[r²SCAN+rVV10] HfTaTeSSe2 in C2/m (remark: doubtful: it includes the strain energy of another functional's geometry): ΔE_mix vs. P2/m HfTaS2Se2 and P2/m HfTaTe2Se2 = 9.494 meV per atom